Calculated properties

Calculations on Ag3Te [I4/mmm, #139] with PET-OMAD-S (machine-learned potential) yield an atomic volume of 19.3 Å^3/atom. With PET-OMat-S (machine-learned potential), we obtain for Hg3Zn3S4Te2 [Cm] an atomic volume of 26.5 Å^3/atom. Calculations on Ca4H3F5 [Pm, #6] with SevenNet-l3i5+D3(BJ) (machine-learned potential) yield an atomic volume of 12.0 Å^3/atom. With HSE06 hybrid DFT, we obtain for Sc2Pd3Au4 [C2/m] an atomic volume of 16.9 Å^3/atom.